zinc-blende BN, substitutional Ta on the B site by r²SCAN → shortest Ta–N separation, defect charge +2 1.85 Å, Ta off-site displacement, q = +2 0.03 Å, shortest Ta–N separation, defect charge +1 1.86 Å, Ta off-site displacement, q = +1 0.03 Å, shortest Ta–N separation, defect charge 0 1.90 Å, Ta off-site displacement, q = 0 0.03 Å
alpha-N₄Si₃, interstitial Ta atom by HSE06 → shortest Ta–N separation, defect charge -5 2.21 Å